r2SCAN+rVV10 gives (In, Ta) co-doped anatase TiO2 (1 In_Ti + 1 Ta_Ti in 16 f.u.) (cell relaxed to zero stress, most favorable configuration found, in space group Pm) (remark: not checked against measurements) an effective CN of In atoms of 5.8, a largest deviation of In from its ideal lattice site of 0.00 Å, an average length of the bonds to tantalum of 1.962 Å, a shortest Ta bond length of 1.904 Å, an effective CN of Ta atoms of 5.8 and a largest deviation of Ta from its ideal lattice site of 0.04 Å.